DFT (r2SCAN) predicts that Ca$_{2}$ZnAs$_{2}$ [Cmc2$_{1}$, No. 36] (T/K = 300) has a κ$_{lat}$ (a axis) of 3.4 W m-1 K-1, a lattice thermal conductivity along [010] of 1.6 W m-1 K-1 and a lattice thermal conductivity along the c axis of 2.3 W m-1 K-1.